DFT results

compound, case, method, remark, "ε(+3/+1) − E_VBM, In0.5Ga0.5As [eV]", "ε(+1/-2) − E_VBM, In0.5Ga0.5As [eV]"
indium vacancy near the Al2O3/In0.5Ga0.5As(110) interface, "in In0.5Ga0.5As, 7.0 Å off interface 2, lower face (110) of In0.5Ga0.5As against Al2O3, bonded to 4 As", HISS, one site in one model; the defect moves or rebonds away from this site; the same calculation in HSE06 missed its lab check, 0.25, 0.59